First-principles data

SrTeO4 [Pbcn], neutral O vacancy by r2SCAN+rVV10 → vacancy-induced change in total magnetic moment 0.00 μB
In₂AlN₃ [Cmc2₁, no. 36], neutral vacancy on the N sublattice (VN) by DFT (r2SCAN) → vacancy-induced change in total magnetic moment 0.00 μB
InSbSe₃ [Pnma, no. 62], neutral vacancy on the Se sublattice (VSe) by r2SCAN+rVV10 → vacancy-induced change in total magnetic moment 0.00 μB
AgScSe₂ [P3̄m1, no. 164], neutral vacancy on the Ag sublattice (VAg) by r2SCAN+rVV10 → vacancy-induced change in total magnetic moment 0.00 μB
magnesium metagermanate (MgGeO₃) [R3c, no. 161], neutral vacancy on the O sublattice (VO) by DFT (r2SCAN) → vacancy-induced change in total magnetic moment 0.00 μB
ScVO₃ [Ibca, no. 73], neutral vacancy on the O sublattice (v(O)) by DFT (r2SCAN) → vacancy-induced change in total magnetic moment 2 μB
pyrochlore Y₂Mn₂O₇, neutral vacancy on the Y sublattice (VY) by DFT (r2SCAN) → vacancy-induced change in total magnetic moment -3 μB
Mg₂ZnSe₂S [Cmc2₁, no. 36], neutral vacancy on the Zn sublattice (VZn) by DFT (r2SCAN) → vacancy-induced change in total magnetic moment 0.00 μB
Zn7Mo6O24 [P-1], neutral Zn vacancy by r2SCANh → vacancy-induced change in total magnetic moment 0.00 μB
Ag₂HgGeTe₃S [Cm, no. 8], neutral vacancy on the Te sublattice (VTe) by r2SCAN+rVV10 → vacancy-induced change in total magnetic moment 0.00 μB
DyAgO₂ [R3̄m, no. 166], neutral vacancy on the O sublattice (VO) by DFT (r2SCAN) (remark: 4f moments left out) → vacancy-induced change in total magnetic moment 0.00 μB
Ti₃Ir₂In₃ [P6̄2m, no. 189], neutral vacancy on the In sublattice (VIn) by DFT (r2SCAN) → vacancy-induced change in total magnetic moment 0.00 μB